Compound, Space group, Method, ΔE_mix vs. Ia-3 Si and Ia-3 Ge [meV atom⁻¹]
Si3Ge, Cc, PET-OMAD-S (machine-learned potential), 10.30